Calculations on Ti<sub>2</sub>PtIrCu<sub>2</sub>Al<sub>2</sub> in #115 with SevenNet-0 (machine-learned potential) (remark: doubtful: it relaxed to a cell whose proportions differ from the given one's by over 8%) yield a volume of 14 Å³/atom.
Calculations on Rb<sub>2</sub>SrCd<sub>2</sub>S<sub>4</sub> in #12 with DFT-r2SCAN yield a volume of 29 Å³/atom.